- monoclinic Li₂Sc₂SiS₆ in Cc, monoclinic: DFT-PBEsol G_VRH 12.33 GPa, modulus of elasticity (Hill average) 32.70 GPa, Poisson's ratio (Voigt–Reuss–Hill average) 0.326, aggregate compressional wave velocity VP 4.526 km s⁻¹, transverse wave speed cT in a polycrystalline solid 2.301 km s⁻¹
- hexagonal ScNiGa in P6̄2m, hexagonal: DFT-PBEsol (remark: doubtful) density of states within about 0.2 eV of the Fermi energy 0.730 states/eV per atom
- tetragonal MgTaCo₄Ga₂ in P4/mmm, tetragonal, +1.5% [110] uniaxial strain: DFT-r2SCAN cell parameter a 4.182 angstrom, cell parameter along the c axis 5.746 angstrom, crystallographic density Dx 9.595 g/cm³, ⟨dNN⟩ 2.531 angstrom, distance from magnesium to the closest atom in its first coordination shell 2.547 angstrom, distance from magnesium to the furthest atom in its first coordination sphere 2.547 angstrom
- rhombohedral MgTiO₃ in R32, rhombohedral, ordered, space group R32, 75% unlike pairs: RPA@r2SCAN energy per atom referenced to the R3̄-ordered phase with 25% unlike pairs 54.47 meV atom⁻¹
- trigonal Sn₂As₂Se₅ in P3̄m1, trigonal: rev-vdW-DF2 lowest q = 0 optical phonon frequency ν_opt (minus sign if imaginary) 20.64 cm⁻¹
- monoclinic C₄H₉NO₄Se in Pc, monoclinic, P = 4 GPa: rVV10 volume per atom 8.4 Å³/atom
- trigonal BaCd₂P₂ in P3̄m1, trigonal, -1.5% (112̄0) biaxial strain: DFT-r2SCAN volume per atom 25.2 Å³/atom
- orthorhombic La₃Pd₄Ag₄ in Immm, orthorhombic, in the unit cell of La₃Pd₄Zn₄: optB88-vdW density of states within about 0.4 eV of the Fermi energy 0.471 states/eV per atom
- rhombohedral WRu₄NiAl₂ in R3̄m, rhombohedral, -1.2% (101̄0) biaxial strain: DFT-HSE06 volume per atom 13.1 Å³/atom
- trigonal HfTi₃Si₂C₆ in P3m1, trigonal: DFT-PBEsol calculated band gap Eg 0.70 eV
- tetragonal Cs₂FeH₄ in I4/mmm, tetragonal: SevenNet-0 (machine-learned potential) volume per atom 25.0 Å³/atom
- monoclinic AlInBi₄Se₈ in P2/m, monoclinic, +1% [100] uniaxial strain: CHGNet 0.3.0 (machine-learned potential) volume per atom 27.2 Å³/atom
- trigonal NbVI₆ in P3̄1m, trigonal, +1.5% [112̄0] uniaxial strain: rev-vdW-DF2 density of states within about 0.2 eV of the Fermi energy 0.909 states/eV per atom, near-EF spin polarization 6.98 %, maximum local spin moment 2.165 μB, E(ε) − E(0) 0.492 meV atom⁻¹, σ (uniaxial, tension positive) 0.317 GPa
- cubic Nb₆AlGa in Pm3̄, cubic: DFT-r2SCAN density of states within about 0.2 eV of the Fermi energy 1.330 states/eV per atom
- TiWNi2Si2 in P21/m, at 10 GPa: DFT-r2SCAN volume per atom 12.2 Å³/atom
- orthorhombic Ti₄PtNiAl₆ in Imm2, orthorhombic, -0.5% (001) biaxial strain: MACE-MPA-0 (machine-learned potential) E(ε) − E(0) 0.415 meV atom⁻¹, ⟨σ∥⟩ (tension positive) -0.884 GPa
- triclinic Ga₂Te₂ClBr in P1, triclinic, chemically ordered, P1: r2SCAN+D4 formation energy -0.77 eV per atom
- rhombohedral Cd₅Hg₂Te₇ in R3m, rhombohedral: DFT-r2SCAN volume per atom 35.4 Å³/atom
- Ni2Cu3Au3 in P2/m: MACE-MPA-0 (machine-learned potential) G_VRH 38.84 GPa, modulus of elasticity (Hill average) 106.7 GPa, Poisson's ratio (Voigt–Reuss–Hill average) 0.373, aggregate compressional wave velocity VP 3.830 km s⁻¹, transverse wave speed cT in a polycrystalline solid 1.723 km s⁻¹, θD from the mean sound velocity 238.6 K
- trigonal TiPt₂S₃Se₃ in P3m1, trigonal, -0.8% (0001) biaxial strain: r2SCAN+D3(BJ) volume per atom 20.4 Å³/atom
- trigonal SrFe₂Se₆ in P3̄1m, trigonal, P = 1 GPa: DFT-r2SCAN (remark: doubtful) volume per atom 23.9 Å³/atom
- rhombohedral Sc₂CF₂ in R3̄m, rhombohedral, sheared by +2.25% between the [112̄0] and [0001] axes: DFT (LDA) (remark: doubtful) hole effective mass (harmonic mean over directions) 1.020 m_e
- tetragonal Ti₆CoZn in I4/mmm, tetragonal: HSE03 density of states within about 0.2 eV of the Fermi energy 0.687 states/eV per atom, near-EF spin polarization 4.03 %, maximum local spin moment 1.798 μB
- rhombohedral Ca₂FeRh₃ in R3̄m, rhombohedral: DFT-PBEsol (remark: not the ground state) density of states within about 0.4 eV of the Fermi energy 1.002 states/eV per atom, maximum local spin moment 2.688 μB